Simulation summary

With r2SCAN+U, we obtain for monoclinic FeSbO₂F₂ (space group C2/c, #15) a shear modulus of 52 GPa and a Young's modulus of 125 GPa. With HSE06+D3, we obtain for rhombohedral YGaTe₂ (space group R-3m, #166) a computed band gap of 0.00 eV.